Computed values

Crystal; Symmetry; Case; Method; Remark; Result
reaction Mo((CH3)3CN)2Cl2(g) + 1/2 Si2H6(g) → Mo(s) + 2 CH3C(CH2)CH3(g) + SiCl2(g) + 5/2 H2(g) + N2(g); -; -; optB88-vdW//rev-vdW-DF2; this method missed its lab check, putting depositions too far uphill; "reaction energy (electronic) 2.79 eV; Gibbs free energy change at 200 °C for gaseous reactants and products each at 1 bar -1.13 eV; Gibbs free energy change at 300 °C for gaseous reactants and products each at 1 bar -1.84 eV; Gibbs free energy change at 400 °C for gaseous reactants and products each at 1 bar -2.55 eV"
an As dangling bond (backed by one As, one Ga and one In) near the interface of Al2O3 on As-terminated In0.5Ga0.5As(001); -; 1.3 Å into the In0.5Ga0.5As from interface 1, the upper As-terminated (001) face of In0.5Ga0.5As against Al2O3, total charge -1, reaction: As-H → bare As + H in a nearby bond; r²SCAN; "one path at one site in one model; the bonds that change differ from those named; an end point may not be fully relaxed; may include a change elsewhere in the stack; more than one step, with one saddle converged; the path dips below its end; only H's modes are counted; not checked against measurements"; "zero-point energy correction to the forward activation energy, with hydrogen -0.033 eV; zero-point energy of the transition state minus that of the reactant state, with deuterium -0.024 eV; zero-point energy correction to the reverse barrier for hydrogen -0.024 eV; zero-point energy correction to the reverse barrier for deuterium -0.017 eV; zero-point vibrational energy (ZPVE) correction to the energy of reaction, with H -0.010 eV; ΔE_ZPE (reaction, D) -0.007 eV"
a-HfO2 on monolayer WSe2; -; "O atom (bonded to 2 Hf at 1.97 to 1.98 Å with an angle of 106°; 3.4 Å from the defect's centre; 1.9 Å into the amorphous HfO2 from the interface) at an O vacancy with added F (charge +1; 0.5 Å into the amorphous HfO2 from the interface) in a stack"; HSE06 on HSE06+D3(BJ) geometries; "one small model of the interface; includes a wider rearrangement of the stack; atoms move off their sites"; O IAO charge (ground state) -0.74 e
a-GaZnO (Ga:Zn = 5:1); -; "O atom (bonded to 2 Ga and 1 Zn; 3.62 Å from the defect) at an O vacancy (charge +2; the missing O was bonded to 3 Ga; nearest metals Ga at 2.6 Å, Ga at 2.7 Å, Ga at 2.8 Å, Ga at 3.0 Å and Ga at 3.4 Å)"; r²SCAN; "such values missed their lab check; a learned potential made the glass"; "nuclear quadrupole coupling constant C_Q of ¹⁷O 4.67 MHz; ηQ 0.41"
Si2H6 adsorbed on Si(100)-(2×1) with one NH2 and one H per dimer, all NH2 on the same side of the row; -; coverage 0.85 per nm², intact; r²SCAN+rVV10; at best metastable, as a reacted form is lower in r2SCAN+rVV10; adsorption-induced vacuum level shift 0.17 eV
hafnium silicate; I4_1/amd; vanadium at the hafnium position, net spin 0 μB at charge +1 and 1 μB at charge 0; DD-r²SCAN; such values missed their lab check; "vertical luminescence energy for conduction-band electron capture, initial defect charge +1 6.25 eV; vertical optical transition energy for electron ionization at q = 0 8.05 eV; vertical luminescence energy for valence-band hole capture, initial defect charge 0 0.54 eV; vertical valence-band-to-defect transition energy, initial charge +1 2.33 eV"
gas-phase reaction [AlMe2Et]2 → 2 AlMe2Et; -; -; a collision-limit estimate on ωB97M-V//PBE0-D3(BJ); "not checked against measurements; at the collision or kT/h limit"; log10(k∞,max/s⁻¹) at 300 °C 13.1
the aqueous cleavage of the Si-N bond of Si(OSiH3)(NH2)2-NHSiH3 (a cluster model of silicon oxynitride) by HF with H3PO4; -; 3 further explicit waters, etchant at 1 mol/L, its parts already together, associative path; ωB97M-V/SMD//B3LYP-D4; this method missed its lab check; "Gibbs free energy of the first transition state (Si-F bond formation) relative to the separated reactants at 25 °C 1.1 kJ/mol; Gibbs energy change from the separated reactants to the first intermediate (adduct) at 25 °C -46.0 kJ/mol; second-intermediate free energy referenced to the free reactants (adduct, 25 °C) -73.7 kJ/mol; Gibbs energy of the third activated complex (Si-O bond forming) minus the summed Gibbs energies of the individual reactants at 25 °C -37.8 kJ/mol; ΔG(INT3, adduct) vs. separated reactants at 25 °C -69.4 kJ/mol; ΔG(isolated reactants → TS4 with 2 H transfers) at 25 °C -57.0 kJ/mol"
alpha-quartz SiO2; P3221; Zr on Si's site next to interstitial O, charge +1, spin 1/2, about C1 symmetry, nucleus: O with 1 O at 1.31 Å and 1 Si at 1.71 Å, 1.31 Å from the atom with the most spin; r²SCAN on HSE06 geometries; in a test radical the isotropic part was over 25% off the all-electron value; "¹⁷O A_iso -49.6 MHz; ¹⁷O anisotropic hfi parameter (A∥ − a)/2 -60.3 MHz"
rhombohedral aluminum fluoride; -; oxygen at an interstitial site; r²SCAN with HSE06 band edges; "a lower state may be missing; the guest may have taken a host atom's site; the host's gap may be too narrow"; "(-/2-) CTL above the VBM 6.58 eV; (-/2-) CTL below the CBM 3.93 eV"
a Si dangling bond (backed by three O) near the interface of SiO2 on Si(001) (model 2); -; 2.6 Å into the amorphous SiO2 from interface 1, total charge 0, reaction: Si• + NH3 → Si-NH2 + H; r²SCAN + transition-state theory with a kT/h prefactor; "one path at one site in one model; the bonds that change differ from those named; the released atom ends up bonded, not free; only one step of a longer route, starting from an intermediate; not checked against measurements"; "log10 of the backward rate constant in s⁻¹, including ZPE correction, at 125 °C 1.2; log10 of the backward rate constant in s⁻¹, including ZPE correction, at 400 °C 6.2"
HfZrO4; Pc; N on O's site next to Ti on Hf's site, polar orthorhombic phase, Hf and Zr in alternate (001) planes, charge +1, at a 3-fold site of O, C1 symmetry; PBEsol at r²SCAN's lattice; -; N-O bond distance at the defect site 1.481 Å
silicon carbide; F-43m; F_i at the 90° Si-core Shockley partial, Burgers vector 1/6⟨112⟩, line along ⟨110⟩, glide plane (111), core structure: glide set, with the double-period reconstruction, one defect per 12.3 Å of line; HSE06 on r²SCAN geometries; the same calculation in r2SCAN missed its lab check in Si; "binding energy to the dislocation (positive = attractive) at a Fermi level 0.64 eV above the VBM 4.15 eV; binding energy to the dislocation (positive = attractive) at a Fermi level 2.23 eV above the VBM 2.34 eV"
one excess H2O in molecular or dissociated (2 OH) form in a-InGaZnO (In/Ga/Zn = 1/4/1); -; at a site beside a void where it rests at charge 0 as two hydroxyls, with O bonded to Zn at 2.01 Å, Zn at 2.08 Å, In at 2.17 Å, and O bonded to Ga at 1.98 Å, Ga at 1.98 Å, Fermi level at the conduction band minimum, against water vapour; HSE06; "a learned potential made the glass; not checked against measurements, and a related check on crystals missed; without dispersion; one site in one model"; formation energy at charge 0 -0.14 eV
wurtzite AlN; P63mc; Co on Al's site, net spin 4 μB at charge 0 and 3 μB at charge -1; HISS; -; "ΔQ (0/-1) 0.84 amu^½ Å; largest shift in atomic position between the relaxed 0 and -1 charge states 0.11 Å"
tantalum carbide; Fm-3m; in shear on (110) along [1-10], other stresses relaxed; r²SCAN; -; stiffness of the softest long-wavelength acoustic mode at a shear strain of 7% 155.2 GPa